Simulation summary

Hg3Cd2Se2Te3 (Imm2) (under biaxial strain of +1.5% in the (001) plane) was studied in GGA-PBEsol, where its longest Se–X distance (X = first-shell neighbor) equals 2.706 Å and its strain perpendicular to the (001) plane equals -2.211 %.
Within PBE+D3(BJ), As2Se3 (C2/m) (under biaxial strain of +3% in the (100) plane) is found to have a longest Se–X distance (X = first-shell neighbor) of 3.055 Å and a strain perpendicular to the (100) plane of -1.678 %.
W4S5Se3 (Pm) (under biaxial strain of +1% in the (001) plane) was studied in PBE+D3(BJ), where its longest Se–X distance (X = first-shell neighbor) equals 2.536 Å and its strain perpendicular to the (001) plane equals -0.342 %.
In4AlGaSe3S3 (Cm) (+1% biaxial strain in the (001) plane) was studied in PBE+D3(BJ), where its longest Se–X distance (X = first-shell neighbor) equals 2.688 Å and its strain perpendicular to the (001) plane equals -2.216 %.